Computed values

We ran SCAN+rVV10 on a V_{C}⁰ center (site 2 of 3) in GeSi5C5Sn (P2, #3) (24-atom cell, from the pure elements) (remark: doubtful: it includes the strain energy of another functional's geometry) and found that its energy of formation is 1.5 eV.

When a V_{Ti}⁰ center (site 2 of 3) in H2Ti6O13 (C2/m, #12) (42-atom cell, from the pure elements) is calculated with LDA (remark: doubtful: it includes the strain energy of another functional's geometry), the energy of formation is 15.9 eV.

When a Mn_{Ni}⁰ center in Ni2Pd9Mn (P4/mmm, #123) (48-atom cell, from the pure elements) is calculated with PET-OMat-S (machine-learned potential), the energy of formation is -1.0 eV.

When a V_{Rh}⁰ center in NiRh2ScB (P4/mmm, #123) (30-atom cell, from the pure elements) is calculated with rev-vdW-DF2 (remark: doubtful: it includes the strain energy of another functional's geometry), the energy of formation is 1.8 eV.

We ran SevenNet-l3i5 (machine-learned potential) on a Rh_{Ru}⁰ center (site 1 of 3) in RhRu3Y4 (P4/mmm, #123) (32-atom cell, from the pure elements) and found that its energy of formation is -1.2 eV.

We ran LDA on a neutral Ba vacancy in Ba4SrB3N6 (Im-3m) (28-atom cell, from the pure elements) and found that its energy of formation is 0.7 eV.

When a V_{Sn}⁰ center (site 3 of 4) in Sn9Y2Sr (P4/mmm, #123) (24-atom cell, from the pure elements) is calculated with r²SCAN (remark: doubtful), the energy of formation is 0.5 eV.

When a neutral Ga vacancy in Y5Pd4Ga (P4/mmm) (40-atom cell, from the pure elements) is calculated with r²SCAN, the energy of formation is 1.6 eV.

We ran r2SCAN+D4 on a V_{Sb}⁰ center (site 1 of 2) in Al3As2Sb (Pm, #6) (48-atom cell, from the pure elements) (remark: doubtful: it includes the strain energy of another functional's geometry) and found that its energy of formation is 3.5 eV.

When a V_{Hf}⁰ center in TaHfC2 (R-3m, #166) (28-atom cell, from the pure elements) is calculated with rSCAN (remark: doubtful: it includes the strain energy of another functional's geometry), the energy of formation is 6.3 eV.

We ran HSE06+D3(BJ) on a V_{S}⁰ center (site 4 of 4) in MoW2ZrS8 (Cm, #8) (24-atom cell, from the pure elements) (remark: doubtful: it includes the strain energy of another functional's geometry) and found that its energy of formation is 2.8 eV.

When a V_{In}⁰ center (site 4 of 4) in ordered InSe0.75S0.25 (R3m, #160) (32-atom cell, from the pure elements) is calculated with r2SCAN+D3(BJ), the energy of formation is 2.8 eV.

When a V_{O}⁰ center (site 1 of 3) in NbCaSr2O6 (P21/c, #14) (40-atom cell, from the pure elements) is calculated with BEEF-vdW (remark: doubtful: it includes the strain energy of another functional's geometry), the energy of formation is -0.4 eV.

When a neutral Mo vacancy (site 2 of 2) in NbMo5Ir2 (P-4m2) (32-atom cell, from the pure elements) is calculated with r2SCAN+SOC (remark: doubtful: it includes the strain energy of another functional's geometry), the energy of formation is 1.7 eV.

When a neutral Mn vacancy in Mn2SCl2 (C2/m) (30-atom cell, from the pure elements) is calculated with rVV10, the energy of formation is 1.1 eV.

When a neutral Al vacancy (site 2 of 3) in PtNi5Al6 (P4/mmm) (48-atom cell, from the pure elements) is calculated with PBEsol, the energy of formation is 2.0 eV.

When a neutral Pt vacancy (next to 10 Pt and 2 W) in WPt5 (R32) (24-atom cell, W-rich) is calculated with HSE06 (remark: doubtful: it includes the strain energy of another functional's geometry), the energy of formation is 1.2 eV.

When a V_{Sb}⁰ center (site 2 of 2) in InBiSb2Te6 (P1, #1) (30-atom cell, from the pure elements) is calculated with r2SCAN+D3(BJ), the energy of formation is 2.0 eV.

We ran HSE06 on a V_{Al}⁰ center (next to 4 Sb) in Al5Sb3Te3 (Pmm2, #25) (44-atom cell, from the pure elements) (remark: doubtful: it includes the strain energy of another functional's geometry) and found that its energy of formation is 3.7 eV.

When a neutral Se-on-Pt antisite (site 1 of 3) in Pt5S4Se6 (P-3m1) (45-atom cell, from the pure elements) is calculated with PET-MAD-S 1.6+D3(BJ) (machine-learned potential), the energy of formation is 2.0 eV.

When a V_{O}⁰ center in InSc3O2 (Pmmn, #59) (24-atom cell, from the pure elements) is calculated with r2SCAN+rVV10, the energy of formation is 6.6 eV.

When a neutral Li interstitial in Cd3In2GeO8 (Cm) (28-atom cell, from the pure elements) is calculated with PBEsol, the energy of formation is -1.3 eV.

We ran PBEsol on a V_{Ti}⁰ center in AlTiN (I-4m2, #119) (30-atom cell, from the pure elements) and found that its energy of formation is 2.3 eV.

When a neutral Ge vacancy (site 2 of 3) in Ti3Nb3Ge4 (Amm2) (40-atom cell, from the pure elements) is calculated with PET-OMat-S (machine-learned potential), the energy of formation is 2.6 eV.